Relaxed structures from a DFT study of Cr on Si's site at the C core of the Frank partial of vacancy type in SiC (P63mc)

They can include metastable forms and reference structures, such as a clean host or a free molecule. Learned potentials proposed many of the starting structures, and made any amorphous part.

The defect in the dipole's cell (C360CrSi359, charge -1, net moment 3 μB), relaxed in r2SCAN:
720
Lattice="15.9459 -19.0004 0.0069 16.0182 19.0004 0.1043 0 0 12.3107" pbc="T T T"
C 15.936 -9.072 0.032
Si 19.472 -8.429 0.05
C 14.197 -6.489 0.049
C 21.252 -8.986 0.053
C 19.48 -6.541 0.072
Si 15.981 -5.928 0.067
Si 21.235 -5.862 0.075
C 16.03 -4.058 0.103
C 21.252 -3.996 0.094
C 10.714 -3.72 0.062
Si 17.793 -3.436 0.109
Si 12.546 -3.338 0.099
C 17.87 -1.563 0.149
C 8.985 2.878 0.122
Si 21.247 3.989 0.146
C 10.689 5.61 0.116
Si 7.114 5.762 0.069
C 21.275 5.849 0.106
C 16.009 5.929 0.122
Si 12.455 6.375 0.117
Si 17.768 6.571 0.115
C 7.126 7.671 0.064
C 12.468 8.255 0.096
C 17.768 8.462 0.091
Si 10.66 8.686 0.086
Si 15.991 9.078 0.09
C 10.664 10.568 0.065
C 12.686 -1.511 0.182
Si 10.97 -0.871 0.22
Si 16.129 -0.935 0.158
Si 21.357 -0.913 0.15
C 16.12 0.931 0.19
Si 14.381 1.55 0.202
Si 19.536 1.551 0.22
C 14.291 3.41 0.159
C 19.491 3.421 0.155
Si 10.725 3.748 0.151
Si 16.028 4.056 0.15
C 11.014 0.918 0.282
C 21.274 0.917 0.303
Si 9.178 1.024 0.355
Cr 6.528 0.286 1.149
C 25.258 0.461 1.346
C 8.001 -3.348 1.404
C 2.629 -2.913 1.449
Si 4.471 -2.28 1.425
C 4.455 -0.385 1.378
Si 0.796 0.322 1.43
C 16.785 -16.751 1.475
C 18.619 -14.191 1.526
C 13.234 -14.038 1.502
Si 15.034 -13.489 1.516
C 15.042 -11.569 1.544
C 9.73 -11.102 1.518
Si 13.287 -10.824 1.537
C 7.945 -8.394 1.502
Si 11.514 -8.151 1.538
C 6.164 -5.684 1.478
Si 7.971 -5.238 1.462
Si 24.228 -1.103 1.539
C 30.891 -0.306 1.54
Si 27.187 0.53 1.48
C 6.358 2.485 1.523
Si 2.675 2.88 1.479
Si 20.408 -13.498 1.555
C 20.399 -11.568 1.578
Si 18.607 -10.989 1.565
C 18.596 -9.088 1.582
C 13.267 -8.932 1.555
C 23.925 -8.739 1.602
Si 16.829 -8.454 1.578
Si 22.118 -8.3 1.597
C 16.844 -6.564 1.603
C 22.118 -6.431 1.611
C 11.522 -6.271 1.556
Si 18.609 -5.933 1.614
Si 13.339 -5.833 1.59
Si 23.866 -5.708 1.601
C 18.645 -4.06 1.641
C 13.398 -3.984 1.634
C 23.843 -3.888 1.598
Si 15.18 -3.417 1.647
Si 20.395 -3.402 1.642
Si 9.809 -3.026 1.599
Si 25.498 -2.975 1.593
C 29.109 -2.933 1.568
C 27.365 2.52 1.564
Si 29.19 3.025 1.577
Si 8.017 3.354 1.635
Si 23.877 3.799 1.577
C 8.044 5.26 1.62
C 23.932 5.644 1.589
Si 25.754 6.001 1.602
Si 9.776 6.111 1.646
Si 20.413 6.507 1.643
C 9.8 7.994 1.628
Si 7.982 8.382 1.607
C 15.123 8.422 1.634
C 20.416 8.388 1.622
Si 23.993 8.72 1.609
Si 13.329 8.942 1.631
Si 18.655 9.077 1.625
C 13.32 10.842 1.608
C 18.641 10.973 1.607
Si 11.511 11.301 1.602
Si 22.201 11.412 1.603
Si 16.858 11.633 1.604
C 11.496 13.216 1.59
C 16.84 13.551 1.584
Si 13.219 14.089 1.582
Si 18.639 14.176 1.578
Si 14.975 16.755 1.556
C 15.272 -1.552 1.694
C 20.489 -1.542 1.683
Si 13.542 -0.916 1.716
Si 18.729 -0.936 1.692
C 13.554 0.927 1.747
C 18.693 0.929 1.749
Si 16.954 1.562 1.728
C 11.675 3.322 1.7
C 16.893 3.439 1.693
C 22.091 3.359 1.689
Si 13.404 3.989 1.692
Si 18.639 4.055 1.689
C 13.37 5.842 1.661
C 18.639 5.93 1.657
Si 15.123 6.536 1.657
C 9.92 -1.188 1.772
Si 11.808 1.506 1.794
Si 22.166 1.514 1.881
C 8.687 -0.111 2.049
C 7.314 -0.659 2.669
Si 24.478 1.274 2.832
Si 7.189 -2.552 2.912
Si 3.575 0.3 2.905
C 14.041 -16.692 3.007
Si 15.878 -16.099 3.017
Si 12.383 -13.299 3.046
Si 8.847 -7.856 3.041
C 8.835 -5.963 3.021
Si 5.312 -4.951 3.009
C 5.348 -3.02 2.975
C 1.709 -0.324 2.966
C 28.058 -0.27 3.042
C 3.592 2.248 3.009
Si 5.41 2.961 3.029
C 15.914 -14.171 3.051
Si 17.716 -13.553 3.068
C 17.717 -11.63 3.097
C 12.384 -11.386 3.071
Si 15.944 -10.968 3.089
Si 21.262 -10.874 3.127
Si 10.638 -10.572 3.061
C 15.935 -9.072 3.109
C 21.251 -8.985 3.132
C 10.601 -8.683 3.071
Si 14.178 -8.367 3.101
Si 19.472 -8.429 3.128
Si 24.799 -8.036 3.142
C 14.197 -6.489 3.126
C 19.48 -6.541 3.149
C 24.8 -6.165 3.14
Si 15.981 -5.928 3.144
Si 10.659 -5.577 3.093
Si 26.522 -5.266 3.136
C 10.708 -3.712 3.139
Si 22.991 -3.314 3.137
C 26.492 -3.336 3.129
Si 28.159 -2.333 3.101
C 23.154 -1.418 3.111
Si 29.963 0.355 3.076
C 24.697 3.092 3.095
Si 26.544 3.323 3.113
C 5.371 4.923 3.104
C 26.601 5.245 3.137
Si 7.114 5.765 3.147
Si 23.073 6.327 3.139
C 7.126 7.672 3.146
C 23.076 8.2 3.146
C 10.664 10.568 3.145
C 21.303 10.841 3.144
C 15.974 10.98 3.148
Si 14.175 11.553 3.143
Si 19.538 11.585 3.142
C 14.147 13.494 3.124
C 19.527 13.5 3.122
Si 15.93 14.189 3.119
C 15.902 16.116 3.099
Si 17.732 16.752 3.084
Si 21.235 -5.862 3.153
C 16.03 -4.058 3.179
C 21.252 -3.996 3.172
Si 17.793 -3.435 3.186
Si 12.544 -3.338 3.175
C 17.87 -1.562 3.225
Si 16.128 -0.934 3.234
Si 21.357 -0.913 3.228
C 8.986 2.879 3.191
C 14.291 3.41 3.235
C 19.491 3.421 3.232
Si 10.725 3.749 3.226
Si 21.247 3.989 3.224
Si 16.028 4.056 3.228
C 10.689 5.611 3.192
C 21.274 5.849 3.184
C 16.009 5.929 3.2
Si 12.455 6.376 3.196
Si 17.768 6.571 3.192
C 12.468 8.255 3.174
C 17.768 8.462 3.169
Si 10.66 8.686 3.165
Si 21.32 8.954 3.156
Si 15.991 9.078 3.169
C 12.675 -1.511 3.252
Si 10.956 -0.874 3.293
C 16.119 0.931 3.265
Si 14.379 1.55 3.276
Si 19.537 1.551 3.297
C 11.016 0.914 3.352
C 21.274 0.917 3.38
Si 9.192 1.031 3.452
Si 6.334 0.221 4.269
C 4.482 -0.361 4.431
C 25.257 0.461 4.424
Si 7.972 -5.241 4.547
C 8.003 -3.352 4.496
C 2.628 -2.904 4.525
Si 4.46 -2.309 4.495
Si 0.79 0.323 4.506
Si 2.672 2.879 4.549
C 16.783 -16.751 4.553
C 18.617 -14.193 4.606
C 13.233 -14.039 4.58
Si 15.034 -13.489 4.593
Si 20.402 -13.495 4.637
C 15.042 -11.569 4.622
C 9.73 -11.103 4.596
Si 18.606 -10.988 4.645
Si 13.287 -10.824 4.615
C 13.267 -8.932 4.632
C 7.945 -8.394 4.58
Si 11.514 -8.15 4.616
C 11.522 -6.269 4.632
C 6.165 -5.685 4.556
C 29.109 -2.933 4.646
Si 24.228 -1.103 4.617
C 30.889 -0.306 4.62
Si 27.186 0.53 4.558
C 6.344 2.305 4.56
C 27.365 2.52 4.642
Si 14.974 16.755 4.634
C 20.396 -11.567 4.662
C 18.596 -9.088 4.661
C 23.925 -8.74 4.681
Si 16.829 -8.454 4.655
Si 22.118 -8.3 4.676
C 16.844 -6.564 4.68
C 22.118 -6.431 4.689
Si 18.609 -5.934 4.691
Si 13.339 -5.833 4.666
Si 23.866 -5.708 4.679
C 18.646 -4.061 4.718
C 13.398 -3.984 4.709
C 23.843 -3.888 4.676
Si 15.18 -3.417 4.723
Si 20.395 -3.402 4.719
Si 9.812 -3.02 4.684
Si 25.497 -2.975 4.671
Si 29.19 3.025 4.655
Si 8.031 3.312 4.706
Si 23.877 3.799 4.655
C 8.029 5.228 4.697
C 23.932 5.644 4.666
C 13.37 5.841 4.739
C 18.639 5.93 4.735
Si 25.754 6.001 4.68
Si 9.774 6.1 4.723
Si 15.123 6.536 4.735
Si 20.413 6.507 4.721
C 9.797 7.986 4.706
Si 7.981 8.381 4.686
C 15.123 8.422 4.712
C 20.416 8.388 4.7
Si 23.993 8.72 4.687
Si 13.329 8.942 4.709
Si 18.654 9.077 4.703
C 13.32 10.842 4.686
C 18.641 10.973 4.685
Si 11.511 11.301 4.681
Si 22.201 11.411 4.681
Si 16.859 11.634 4.682
C 11.497 13.216 4.668
C 16.841 13.554 4.662
Si 13.219 14.089 4.66
Si 18.641 14.174 4.654
C 15.271 -1.553 4.768
C 20.489 -1.542 4.76
Si 13.539 -0.916 4.79
Si 18.729 -0.936 4.768
C 13.557 0.926 4.822
C 18.692 0.929 4.825
Si 16.954 1.562 4.803
C 11.675 3.32 4.775
C 16.893 3.438 4.77
C 22.091 3.359 4.767
Si 13.404 3.988 4.769
Si 18.639 4.055 4.767
C 9.94 -1.185 4.867
Si 11.812 1.503 4.867
Si 22.165 1.514 4.958
C 8.757 -0.07 5.112
C 7.277 -0.559 5.668
Si 24.478 1.274 5.91
C 5.348 -3.007 6.049
Si 7.183 -2.515 5.975
C 1.717 -0.325 6.038
Si 3.568 0.304 5.998
C 14.041 -16.692 6.086
Si 15.878 -16.099 6.096
C 15.913 -14.172 6.129
Si 17.714 -13.555 6.145
Si 12.383 -13.299 6.123
C 12.384 -11.386 6.149
Si 10.637 -10.573 6.138
C 10.602 -8.684 6.148
Si 8.848 -7.857 6.12
C 8.837 -5.964 6.1
Si 5.316 -4.949 6.086
C 28.058 -0.27 6.12
C 3.587 2.239 6.085
Si 5.405 2.912 6.107
C 17.716 -11.633 6.175
Si 15.943 -10.969 6.167
Si 21.263 -10.877 6.205
C 15.936 -9.072 6.187
C 21.253 -8.988 6.211
Si 14.179 -8.367 6.178
Si 19.473 -8.43 6.206
Si 24.799 -8.037 6.22
C 14.198 -6.489 6.202
C 19.481 -6.541 6.227
C 24.801 -6.166 6.217
Si 15.982 -5.928 6.222
Si 21.236 -5.862 6.231
Si 10.662 -5.577 6.17
Si 26.522 -5.266 6.213
C 21.252 -3.996 6.25
C 10.713 -3.714 6.217
Si 22.99 -3.314 6.214
C 26.492 -3.336 6.207
Si 28.159 -2.332 6.18
C 23.154 -1.418 6.188
Si 29.962 0.355 6.154
C 24.697 3.092 6.172
Si 26.544 3.323 6.19
C 5.381 4.882 6.164
C 26.601 5.245 6.214
Si 7.116 5.75 6.224
Si 23.073 6.327 6.217
C 7.126 7.661 6.222
C 23.075 8.199 6.224
C 17.768 8.462 6.247
Si 10.659 8.683 6.242
Si 21.32 8.954 6.234
Si 15.991 9.078 6.246
C 10.664 10.565 6.222
C 21.303 10.842 6.223
C 15.975 10.981 6.226
Si 14.175 11.553 6.221
Si 19.539 11.586 6.22
C 14.148 13.494 6.202
C 19.529 13.504 6.199
Si 15.931 14.189 6.197
C 15.904 16.117 6.176
Si 17.732 16.751 6.165
C 16.031 -4.058 6.256
Si 17.793 -3.436 6.263
Si 12.549 -3.339 6.253
C 17.871 -1.563 6.301
C 12.69 -1.513 6.332
Si 16.129 -0.935 6.309
Si 21.357 -0.913 6.305
C 16.12 0.93 6.341
C 8.987 2.867 6.273
C 14.291 3.409 6.312
C 19.49 3.421 6.31
Si 10.729 3.745 6.304
Si 21.247 3.989 6.301
Si 16.028 4.056 6.305
C 10.688 5.606 6.27
C 21.274 5.849 6.262
C 16.009 5.929 6.278
Si 12.455 6.374 6.273
Si 17.769 6.571 6.27
C 12.468 8.254 6.252
Si 10.976 -0.873 6.375
C 11.04 0.916 6.435
Si 14.382 1.549 6.352
Si 19.536 1.551 6.375
C 21.273 0.917 6.458
Si 9.218 1.023 6.54
Si 6.352 0.229 7.368
C 4.492 -0.358 7.507
C 25.257 0.461 7.502
C 16.785 -16.753 7.63
C 6.168 -5.679 7.633
Si 7.974 -5.229 7.618
C 8.004 -3.325 7.561
C 2.631 -2.902 7.603
Si 4.464 -2.306 7.579
Si 0.795 0.323 7.587
Si 27.186 0.53 7.636
C 6.348 2.29 7.641
Si 2.67 2.876 7.633
C 18.618 -14.198 7.681
C 13.233 -14.039 7.658
Si 15.033 -13.489 7.672
Si 20.408 -13.516 7.71
C 15.041 -11.57 7.7
C 20.401 -11.582 7.734
C 9.73 -11.103 7.674
Si 18.608 -10.994 7.72
Si 13.287 -10.824 7.692
C 18.598 -9.092 7.738
C 13.268 -8.933 7.71
Si 16.83 -8.455 7.733
C 7.944 -8.396 7.657
Si 11.516 -8.152 7.693
C 11.525 -6.272 7.708
Si 13.341 -5.834 7.743
Si 25.497 -2.975 7.748
C 29.11 -2.933 7.723
Si 24.227 -1.103 7.695
C 30.893 -0.306 7.696
C 27.365 2.52 7.719
Si 29.19 3.025 7.733
Si 23.876 3.799 7.733
C 23.932 5.644 7.744
C 11.497 13.216 7.745
C 16.843 13.556 7.74
Si 13.219 14.089 7.737
Si 18.642 14.175 7.734
Si 14.975 16.755 7.712
C 23.925 -8.743 7.758
Si 22.119 -8.3 7.753
C 16.844 -6.565 7.758
C 22.118 -6.431 7.766
Si 18.609 -5.934 7.769
Si 23.866 -5.708 7.757
C 18.645 -4.061 7.796
C 13.403 -3.986 7.786
C 23.843 -3.887 7.754
Si 15.183 -3.418 7.8
Si 20.395 -3.402 7.797
Si 9.82 -3.018 7.759
C 15.28 -1.554 7.846
C 20.488 -1.542 7.838
Si 18.728 -0.936 7.846
Si 8.035 3.306 7.788
C 16.893 3.438 7.848
C 22.091 3.359 7.845
Si 13.406 3.989 7.847
Si 18.638 4.055 7.844
C 8.029 5.221 7.776
C 13.371 5.841 7.816
C 18.639 5.93 7.813
Si 25.754 6.001 7.757
Si 9.775 6.097 7.801
Si 15.123 6.536 7.812
Si 20.413 6.507 7.799
C 9.796 7.983 7.784
Si 7.981 8.377 7.763
C 15.123 8.422 7.79
C 20.416 8.388 7.777
Si 23.993 8.719 7.764
Si 13.328 8.941 7.786
Si 18.655 9.077 7.781
C 13.32 10.842 7.764
C 18.642 10.975 7.763
Si 11.511 11.3 7.758
Si 22.203 11.413 7.758
Si 16.859 11.634 7.76
C 9.958 -1.185 7.944
Si 13.553 -0.917 7.867
C 13.568 0.925 7.901
C 18.691 0.928 7.904
Si 11.827 1.506 7.948
Si 16.952 1.562 7.882
C 11.677 3.321 7.855
Si 22.165 1.514 8.036
C 8.768 -0.079 8.182
C 7.295 -0.567 8.733
Si 24.477 1.274 8.988
C 5.353 -3.005 9.127
Si 7.192 -2.515 9.062
C 1.723 -0.324 9.116
Si 3.577 0.304 9.088
C 14.042 -16.692 9.163
Si 15.879 -16.099 9.175
C 15.914 -14.172 9.206
Si 17.715 -13.556 9.224
Si 12.383 -13.299 9.201
C 12.384 -11.386 9.227
Si 15.943 -10.969 9.244
Si 10.638 -10.573 9.216
C 10.603 -8.684 9.225
Si 8.849 -7.858 9.194
C 8.84 -5.966 9.169
Si 10.665 -5.58 9.245
Si 5.319 -4.947 9.166
C 28.058 -0.27 9.197
Si 29.964 0.355 9.232
C 3.591 2.237 9.166
Si 5.41 2.904 9.2
C 5.383 4.877 9.243
Si 17.735 16.752 9.247
C 17.716 -11.634 9.251
Si 21.263 -10.878 9.279
C 15.936 -9.073 9.264
C 21.253 -8.988 9.286
Si 14.179 -8.367 9.256
Si 19.473 -8.43 9.283
Si 24.799 -8.037 9.297
C 14.197 -6.489 9.281
C 19.481 -6.542 9.305
C 24.801 -6.166 9.294
Si 15.982 -5.928 9.3
Si 21.236 -5.862 9.308
Si 26.523 -5.266 9.291
C 16.031 -4.058 9.335
C 21.252 -3.996 9.327
C 10.72 -3.72 9.289
Si 17.793 -3.436 9.342
Si 12.554 -3.341 9.329
Si 22.99 -3.314 9.292
C 26.493 -3.336 9.284
Si 28.16 -2.332 9.257
C 23.153 -1.418 9.266
C 24.697 3.092 9.25
Si 26.544 3.323 9.268
C 26.601 5.245 9.292
C 10.688 5.605 9.348
Si 7.116 5.749 9.302
C 21.274 5.849 9.339
Si 23.073 6.327 9.295
Si 17.769 6.571 9.348
C 7.126 7.66 9.299
C 23.075 8.199 9.301
C 12.468 8.254 9.329
C 17.768 8.462 9.324
Si 10.659 8.682 9.32
Si 21.321 8.955 9.312
Si 15.991 9.079 9.324
C 10.664 10.565 9.299
C 21.304 10.843 9.299
C 15.975 10.981 9.303
Si 14.176 11.553 9.299
Si 19.54 11.588 9.298
C 14.149 13.495 9.279
C 19.532 13.506 9.277
Si 15.932 14.19 9.276
C 15.905 16.118 9.254
C 17.871 -1.563 9.381
C 12.705 -1.516 9.406
Si 10.999 -0.875 9.447
Si 16.13 -0.935 9.39
Si 21.356 -0.913 9.383
C 16.121 0.93 9.423
Si 14.382 1.549 9.435
C 8.987 2.862 9.354
C 14.291 3.409 9.392
C 19.49 3.421 9.388
Si 10.729 3.744 9.384
Si 21.247 3.989 9.379
Si 16.028 4.056 9.383
C 16.009 5.929 9.355
Si 12.455 6.374 9.351
C 11.049 0.915 9.509
C 21.273 0.917 9.536
Si 19.535 1.551 9.453
Si 9.229 1.015 9.611
Si 6.365 0.204 10.478
C 8.018 -3.356 10.631
C 4.502 -0.361 10.593
C 25.258 0.461 10.58
C 16.787 -16.752 10.708
C 13.233 -14.039 10.735
Si 15.034 -13.489 10.749
C 7.946 -8.394 10.733
C 6.169 -5.682 10.711
Si 7.979 -5.24 10.69
C 2.633 -2.901 10.682
Si 4.47 -2.306 10.663
Si 0.797 0.323 10.667
Si 27.186 0.53 10.713
C 6.355 2.296 10.741
Si 2.677 2.876 10.719
C 18.619 -14.195 10.758
Si 20.405 -13.502 10.785
C 15.042 -11.57 10.777
C 20.398 -11.571 10.805
C 9.73 -11.102 10.751
Si 18.607 -10.99 10.796
Si 13.287 -10.824 10.77
C 18.597 -9.089 10.815
C 13.267 -8.933 10.787
C 23.925 -8.74 10.834
Si 16.829 -8.454 10.81
Si 22.118 -8.3 10.83
Si 11.515 -8.152 10.771
C 16.844 -6.564 10.836
C 22.118 -6.432 10.844
C 11.523 -6.272 10.787
Si 18.609 -5.934 10.846
Si 13.34 -5.834 10.822
Si 23.866 -5.708 10.834
C 23.843 -3.888 10.831
Si 9.828 -3.031 10.829
Si 25.497 -2.975 10.826
C 29.11 -2.933 10.801
Si 24.227 -1.103 10.772
C 30.892 -0.306 10.772
C 27.365 2.52 10.797
Si 29.19 3.025 10.811
Si 23.877 3.799 10.81
C 23.932 5.644 10.822
Si 25.754 6.001 10.835
Si 7.981 8.38 10.839
Si 23.993 8.72 10.841
C 13.32 10.842 10.841
C 18.642 10.975 10.84
Si 11.512 11.301 10.835
Si 22.203 11.413 10.836
Si 16.86 11.635 10.838
C 11.497 13.216 10.823
C 16.843 13.556 10.818
Si 13.219 14.09 10.815
Si 18.644 14.177 10.813
Si 14.976 16.756 10.791
C 18.645 -4.061 10.874
C 13.4 -3.984 10.867
Si 15.181 -3.418 10.88
Si 20.395 -3.402 10.875
C 15.276 -1.553 10.928
C 20.488 -1.542 10.916
Si 18.728 -0.936 10.925
Si 8.033 3.312 10.87
C 11.676 3.321 10.935
C 16.893 3.438 10.926
C 22.091 3.359 10.922
Si 13.405 3.989 10.926
Si 18.639 4.055 10.922
C 8.029 5.227 10.853
C 13.371 5.841 10.894
C 18.639 5.93 10.89
Si 9.774 6.099 10.88
Si 15.123 6.536 10.89
Si 20.413 6.507 10.876
C 9.797 7.985 10.861
C 15.123 8.422 10.867
C 20.416 8.388 10.855
Si 13.329 8.942 10.864
Si 18.655 9.078 10.858
C 9.993 -1.202 11.001
Si 13.546 -0.917 10.951
C 13.56 0.925 10.985
C 18.692 0.928 10.982
Si 11.816 1.505 11.032
Si 16.953 1.562 10.961
Si 22.165 1.514 11.113
C 8.798 -0.135 11.231
C 7.387 -0.677 11.717
Si 7.195 -2.52 12.118
Si 24.478 1.274 12.066
C 14.042 -16.692 12.24
Si 5.318 -4.942 12.243
C 5.355 -3.008 12.203
C 1.718 -0.323 12.191
Si 3.598 0.3 12.192
C 3.598 2.245 12.249
Si 15.88 -16.099 12.252
C 15.915 -14.171 12.284
Si 17.717 -13.554 12.301
Si 12.383 -13.299 12.279
C 17.718 -11.631 12.329
C 12.384 -11.386 12.304
Si 15.944 -10.969 12.322
Si 10.638 -10.573 12.294
C 10.602 -8.684 12.303
Si 14.179 -8.367 12.334
Si 8.848 -7.857 12.273
C 8.837 -5.966 12.252
Si 10.662 -5.58 12.326
Si 28.16 -2.333 12.335
C 23.154 -1.418 12.344
C 28.058 -0.27 12.274
Si 29.964 0.355 12.309
Si 5.418 2.939 12.303
C 24.697 3.092 12.328
Si 26.544 3.323 12.346
C 5.374 4.914 12.309
C 15.904 16.117 12.332
Si 17.737 16.753 12.327
Si 21.262 -10.875 12.355
Si 24.799 -8.037 12.375
C 24.8 -6.165 12.372
Si 26.522 -5.266 12.368
Si 22.99 -3.314 12.37
C 26.492 -3.336 12.362
C 26.601 5.245 12.37
Si 23.073 6.327 12.372
C 23.076 8.2 12.379
Si 21.321 8.954 12.389
C 21.304 10.841 12.377
C 15.974 10.98 12.38
Si 14.175 11.553 12.376
Si 19.54 11.588 12.375
C 14.148 13.494 12.357
C 19.531 13.504 12.355
Si 15.931 14.19 12.353
